## SrRuSi₃ (100) (#107), film 4.2 angstroms in thickness
HSE06 hybrid DFT results
density of states within about 0.2 eV of the Fermi energy: 0.534 states/eV per atom

## Hf5TaC6 (C2/m), (010) surface, 4.9 Å film
HSEsol results
theoretical energy gap: 0.00 eV

## SnSi₆CGe₆ (#1), neutral vacancy on the Ge sublattice (V_Ge) (site 6 of 6), 28-atom simulation cell, with respect to the elemental phases
r2SCAN+SOC results
remark: doubtful: it includes the strain energy of another functional's geometry
defect formation energy: 1.63 eV

## Li7TaO6 (R3), Si substituting for Li (site 3 of 3), 3.57% Si
DD-r2SCANH results
theoretical energy gap between occupied and unoccupied states: 3.447 eV
net spin magnetization integrated over the cell: 1 Bohr magnetons

## Ag₂GeSSe₂ (010) (#36), film 3.6 angstroms in thickness
r2SCAN meta-GGA results
E_vac − E_VBM: 5.51 eV

## Cs₂Cd₂OSe₂ (010) (#12), film 4.3 angstroms in thickness
SevenNet-0+D3(BJ) (machine-learned potential) results
surface energy γ: 0.31 J/m^2

## Sr₂PdIn₂ (010) (#12), film 8.8 angstroms in thickness
HSE06 hybrid DFT results
work function Φ: 3.13 eV

## LaAg₆Al₂ (#123)
r2SCAN+SOC results
density of states within about 0.4 eV of the Fermi energy: 0.405 states/eV per atom

## SnO2 (P-3m1), sheet, 1 layer
r2SCAN meta-GGA results
CBM depth below vacuum: 5.38 eV
observed: SnO2 (P42/mnm): electron affinity = 5 eV

## Ca₂Cu₃Ga (101̄0) (#194), film 13.8 angstroms in thickness
r2SCAN+D3(BJ) results
work function Φ: 2.41 eV

## Mg₂Pd₉In (#123), Sn atom occupying an In lattice site (Sn_In), 1 out of 4
r2SCAN+D3(BJ) results
density of states within about 0.4 eV of the Fermi energy: 0.780 states/eV per atom

## Ba2ZnO3 (C2/c), Lu substituting for Ba (site 1 of 2), 1 in 8
HSE06 hybrid DFT results
theoretical energy gap between occupied and unoccupied states: 0.000 eV